Calculated properties

crystal & system & functional & theoretical electronic band gap [eV] \\
\hline
Ga$_3$CoZr$_2$ & (10-10) surface slab, ~9 Å thick, indexed on the ordered crystal's axes, outermost Ga replaced by Sn & HSE06 & 0.00 \\